{"formula": "m-HfO2(001) on a-SiO2", "case": "O atom (bonded to 2 Si at 1.63 Å with an angle of 135°; 4.0 Å from the defect's centre; 4.5 Å into the amorphous SiO2 from the other interface) at interstitial H (charge +1; 6.7 Å into the amorphous SiO2 from the interface) in a stack", "xc": "r2SCAN ΔSCF on HSE06 geometries", "remark": "atoms' shifts narrowly missed their lab check; one small model of the interface", "core-level O 1s binding-energy shift (relative to the same atom without the defect) [eV]": 0.77}
{"formula": "amorphous indium gallium zinc oxide with an atomic ratio of In:Ga:Zn = 5:1:3", "case": "O atom (neighbours Zn at 1.90 Å (which has 4 O), In at 2.07 Å (5 O), In at 2.11 Å (5 O); 2.89 Å from the defect) at an O vacancy (charge +2; the missing O was bonded to 3 In and 1 Zn; nearest metals Zn at 2.1 Å, In at 2.5 Å, In at 2.6 Å, In at 2.8 Å and Zn at 3.1 Å)", "xc": "r2SCAN ΔSCF", "remark": "not checked against measurements; a learned potential made the glass; includes a lasting rearrangement of the glass; without the cell's charged background, about 0.2 eV higher per unit of positive charge", "core-level O 1s binding-energy shift (relative to its element's mean in the defect-free film) [eV]": -0.75}
{"formula": "α-cristobalite SiO2(101) with 4.9 single silanols per nm²", "case": "O atom (in C3H8O2V; bonded to C and V; accepting an H bond from O) of the adsorbed product of the step O-VO(OiPr)2* → O-VHO(OiPr)* + Me2C=O (earlier: VO(OiPr)3 binds at O-H and loses OiPr as iPrOH), coverage 0.61 per nm²", "xc": "r2SCAN ΔSCF on r2SCAN+rVV10 geometries", "remark": "not checked against measurements; the product may have lower forms", "core-level O 1s binding-energy shift (relative to O bonded to C and V in gaseous VO(OiPr)3) [eV]": 0.91, "initial-state part of the O 1s shift (relative to O bonded to C and V in gaseous VO(OiPr)3) [eV]": 1.48, "final-state (screening) part of the O 1s shift (relative to O bonded to C and V in gaseous VO(OiPr)3) [eV]": -0.57}
{"formula": "Ga-Zn-O in the amorphous phase (Ga:Zn at. ratio 2:1)", "case": "O atom (neighbours Ga at 1.85 Å (which has 4 O), Ga at 1.88 Å (5 O), Ga at 1.93 Å (4 O); 2.61 Å from the defect) at an O vacancy (charge 0; the missing O was bonded to 2 Ga and 1 Zn; nearest metals Ga at 1.4 Å, Zn at 1.7 Å, Ga at 1.8 Å, Zn at 3.3 Å and Ga at 3.5 Å)", "xc": "HSE06 ΔSCF on r2SCAN geometries", "remark": "not checked against measurements; a learned potential made the glass", "core-level O 1s binding-energy shift (relative to its element's mean in the defect-free film) [eV]": 0.04}
{"formula": "amorphous Ga-Zn oxide (Ga:Zn = 5:1)", "case": "O atom (of a hydroxyl; neighbours Ga at 1.86 Å (which has 4 O), Ga at 1.89 Å (4 O); H at 1.001 Å; 1.0 Å from the defect) at an O vacancy holding two H (charge +2; as one H on metal and a hydroxyl; the missing O was bonded to 3 Ga; nearest metals Ga at 1.6 Å, Ga at 2.6 Å, Ga at 3.0 Å, Ga at 3.3 Å and Ga at 3.3 Å)", "xc": "HSE06 ΔSCF on r2SCAN geometries", "remark": "a learned potential made the glass; without the cell's charged background, about 0.2 eV higher per unit of positive charge", "core-level O 1s binding-energy shift (relative to its element's mean in the defect-free film) [eV]": 1.69}
{"formula": "Al2O3 on 4H-SiC(0001)", "case": "O atom (bonded to 3 Al at 1.80 to 1.87 Å; 2.6 Å from the defect's centre; 2.8 Å into the amorphous Al2O3 from the interface at the Si face (0001) of 4H-SiC) at interstitial H (charge -1; 2.8 Å into the amorphous Al2O3 from the interface at the Si face (0001) of 4H-SiC) in a stack", "xc": "PBEsol ΔSCF on HSE06 geometries", "remark": "atoms' shifts narrowly missed their lab check; one small model of the interface; includes a wider rearrangement of the stack; atoms move off their sites", "core-level O 1s binding-energy shift (relative to the same atom without the defect) [eV]": -1.32, "initial-state part of the O 1s shift (relative to the same atom without the defect) [eV]": -1.43, "final-state (screening) part of the O 1s shift (relative to the same atom without the defect) [eV]": 0.11}
{"formula": "a-Al2O3/a-SiO2 stack", "case": "O atom (bonded to 3 Al at 1.78 to 1.89 Å; 3.0 Å from the defect's centre; 3.1 Å into the amorphous Al2O3 from the interface) at an O vacancy with added 2 H (charge 0; 1.3 Å into the amorphous Al2O3 from the interface) in a stack", "xc": "PBEsol ΔSCF on HSE06 geometries", "remark": "atoms' shifts narrowly missed their lab check; one small model of the interface", "core-level O 1s binding-energy shift (relative to the mean line inside the amorphous Al2O3 without the defect) [eV]": -0.39, "initial-state part of the O 1s shift (relative to the mean line inside the amorphous Al2O3 without the defect) [eV]": -0.14, "final-state (screening) part of the O 1s shift (relative to the mean line inside the amorphous Al2O3 without the defect) [eV]": -0.25}
{"formula": "wurtzite BeO", "case": "oxygen divacancy, charge -2, atom: O with 3 Be at 1.55 Å, 2.9 Å from the defect", "xc": "PBEsol ΔSCF on r2SCAN geometries", "remark": "such values missed their lab check", "core-level O 1s binding-energy shift (relative to the perfect crystal) [eV]": -2.52}